{"compound": "InGa3AsSb3", "space_group": "Pmm2", "system": "neutral As vacancy, 32-atom cell, from the pure elements", "method": "r²SCAN+rVV10+SOC", "remark": "doubtful: it includes the strain energy of another functional's geometry", "E_form [eV]": 2.86}